First-principles data

[DFT (LDA)] beta-As₂Te₃ [R-3m], Cu-on-As substitution, substituted fraction x = 1/14: computed widest gap near the Fermi level = 0.366 eV, computed gap between filled and empty levels = 0.000 eV; vs measured: undoped As2Te3 (amorphous): optical gap 0.83 eV (298 K, Tauc gap)
[DFT-HSE06] Al4P3As [Amm2], neutral P interstitial, 32-atom cell: computed widest gap near the Fermi level = 0.511 eV, computed gap between filled and empty levels = 0.000 eV